DFT results

* tantalum disulfide, two-dimensional (2D) nanosheet, two layers, turned 180°, S over Ta: optB86b-vdW density of states within about 0.2 eV of the Fermi level 0.753 states/eV per atom